At the r2SCAN ΔSCF level, a carbon-on-silicon antisite defect next to chlorine replacing carbon (C_Si–Cl_C) in 4H-SiC (4H polytype, charge +3, on the Si site with 4 C at 1.88 to 1.89 Å and the C site with 4 Si at 1.88 to 1.90 Å, atom: C with 3 C at 1.52 to 1.53 Å, part of the defect) (remark: such values missed their lab check) shows a C 1s initial-state CLS vs. site-averaged C in the defect-free host of 5.07 eV.
According to harmonic transition-state theory on optB88-vdW//rev-vdW-DF2, the reaction Al(CH3)3* → Al(CH3)2* + CH3* on Al/Ni-terminated NiAl(110) precovered with 3.0 (EtCp) per nm² (1.64 nm² cell) (remark: the same calculation in rev-vdW-DF2 missed its lab check on clean surfaces' barriers; the saddle has no imaginary mode on a rigid slab; the layer rearranges into a higher form than its reference, and a lower one may exist) has a log10 of the reverse rate constant in s⁻¹ at 300 °C, per site at unit coverages of 13.1.
According to PBEsol on rescaled r2SCAN geometries, a free-standing 1.05 nm thick (001) film of Ni2Si in Pnma (18 atomic layers, both faces Ni-terminated and cut 0.64 Å above the next Si layer) has a g(E_F), electronic density of states per atom at the Fermi level of 0.466 states/(eV atom).
According to HSE06 on r2SCAN geometries, a Ga atom (bonded to 4 O; 3.97 Å from the defect) (the higher in coupling of 2 such) at an O vacancy (charge 0; the missing O was bonded to 3 Ga and 1 Zn; nearest metals Ga at 1.6 Å, Ga at 1.8 Å, Ga at 2.1 Å, Zn at 2.7 Å and Ga at 3.5 Å) in amorphous Ga-Zn oxide (Ga:Zn = 5:1) (remark: such values missed their lab check; a learned potential made the glass) has a nuclear quadrupole coupling constant C_Q of ⁷¹Ga of 25.3 MHz.
At the rev-vdW-DF2 level, the dissociation of adsorbed SiI2CH2CHCH2 into adsorbed CH2CHCH2 and SiI2 on Ni/Si-terminated NiSi(010) (lattice parameters b < a < c) (remark: not checked against measurements) shows a reaction energy for separately adsorbed reactants and products of -0.02 eV.
At the PBE0-D3(BJ)/SMD//B3LYP-D4 level, the aqueous cleavage of the Ti-O bond of Ti(OH)3-OTi(OH)3 (a cluster model of TiO2) by HBr (3 further explicit waters, etchant at 1 mol/L, its parts already together, a path on which the metal first binds the new group) (remark: this method missed its lab check; no saddle was found, so a constrained structure stands in for it; includes the metal's uptake of water; the metal may hold too few waters; forms with a further bridge, which can be much lower, were left out) shows a Gibbs free energy change ΔG on going from the separated reactants to the second TS (Ti–O scission) at 25 °C of 26.8 kJ/mol.
At the HSE06 on r2SCAN geometries level, an O atom (bonded to 3 Ga; 3.23 Å from the defect) at interstitial H (charge +1; as a hydroxyl; nearest metals Ga at 2.3 Å, Ga at 2.6 Å, In at 2.7 Å, Zn at 3.0 Å and Ga at 3.2 Å) in amorphous In-Ga-Zn oxide (In:Ga:Zn = 1:4:1) (remark: such values missed their lab check; a learned potential made the glass) shows a ¹⁷O C_Q of 7.34 MHz.
At the transition-state theory with Eckart tunneling on ωB97M-V//ωB97X-D3(BJ) level, the protonolysis reaction NbH2F3(g) + H2(g) → NbH3F2(g) + HF(g) (remark: this method missed its lab check on rates) shows a log10 of the reaction efficiency k/k_coll at 100 °C in the high-pressure limit of -20.1, a log10 of the reaction efficiency k/k_coll at 200 °C in the high-pressure limit of -16.6, a log10 of the reaction efficiency k/k_coll at 300 °C in the high-pressure limit of -14.3 and a log10 of the reaction efficiency k/k_coll at 400 °C in the high-pressure limit of -12.7.
At the rev-vdW-DF2 on r2SCAN+rVV10 geometries level, the reaction Si-O + CH3OH → Si-OCH3 + H-O of one molecule with one Si-O bond in non-crystalline La2Si2O7 (at one 1.66 Å bond picked as typical, with the attacked Si bonded to 4 O, and the leaving O to 2 Si at an angle of 118° to the bond) (remark: the same calculation in r2SCAN+rVV10 missed its lab check on reaction energies; a learned potential made the glass; other bonds change too; the search is unsure in glasses with a metal) shows an energy of the product minus that of the free molecule plus the empty glass of 1.27 eV.
At the ωB97X-D3(BJ) level, the SiF4···HN(CH3)2 precursor complex on the gas-phase protolysis pathway to SiF3N(CH3)2 + HF (singlet) shows an entropy with respect to the infinitely separated reactants (298 K, 1 bar) of -161.7 J/(mol K) and a sum of Hirshfeld atomic charges Σq over the fragment from reactant 1 of -0.31 e.
At the LC-ωPBE-D3(BJ)/SMD//B3LYP-D4 level, the aqueous cleavage of the Zr-N bond of Zr(OH)3-NH2 (a cluster model of the oxidised surface of a nitride of Zr) by water (3 further explicit waters, in pure water, hydrolysis) (remark: this method missed its lab check; includes the metal's uptake of water; the metal may hold too few waters) shows a free energy of the product complex with respect to the isolated reactants at 25 °C of -90.1 kJ/mol.
At the DFT-HSE06 level, aluminum replacing zirconium next to scandium replacing zirconium (Al_Zr–Sc_Zr) in monoclinic ZrO2 (charge -1, spin 1/2, about C1 symmetry, nucleus: O with 3 Zr at 2.05 to 2.19 Å, 2.77 Å from the atom with the most spin) (remark: this charge is never the stable one) shows a smallest-magnitude principal value of the ¹⁷O hyperfine tensor of -1.80 MHz, a ¹⁷O HFC principal value A_ii (second largest in magnitude) of -2.09 MHz, a largest-magnitude principal value of the ¹⁷O hyperfine tensor of -20.0 MHz and a core-polarization contribution to the ¹⁷O isotropic hyperfine coupling constant of 4.91 MHz.
At the PBEsol on HSE06 geometries level, technetium replacing titanium (Tc_Ti) in antiferrodistortive SrTiO3 (charge 0, spin 3/2, about C1 symmetry, nucleus: Ti with 6 O at 1.88 to 2.05 Å, 3.9 Å from the atom with the most spin, mean of 3 alike) (remark: some of the distortion may be the host's own) shows a N↑ − N↓ in the atom's Voronoi cell of 0.045 electrons.
According to rev-vdW-DF2//r2SCAN+rVV10, β-Si3N4(10-10) terminated by 4.5 NH2 and 4.5 NH per nm², after substitution of 0.8 NH2 per nm² by Cl (1.32 nm² cell) has a shift of the vacuum level from the unmodified surface, relative to the potential deep in the slab of 0.31 eV.
At the HSE06 on r2SCAN geometries level, O_i at the 30° Shockley partial in C in Fd-3m (Burgers vector 1/6⟨112⟩, line along ⟨110⟩, glide plane (111), core structure: glide set, with its core atoms paired along the line, one defect per 10.1 Å of line) (remark: the same calculation in r2SCAN missed its lab check in Si) shows a binding energy to the dislocation (positive = attractive) at a Fermi level 0.07 eV above the VBM of 4.98 eV and a binding energy to the dislocation (positive = attractive) at a Fermi level 5.13 eV above the VBM of 4.98 eV.
At the optB86b-vdW on r2SCAN geometries level, vacancy-mediated migration of zirconium in Ni2Al3 in P-3m1 (on Al's site, paired with a vacancy of Al) (remark: not checked against measurements; an upper bound; activation energies built on it missed their lab check) shows an E_m in the (001) plane of 1.36 eV, an upper limit on the migration energy for diffusion in all three dimensions of 1.67 eV and a maximum saddle-point energy of the dopant-moving jumps, with the lowest dopant–vacancy pair as zero of 0.48 eV.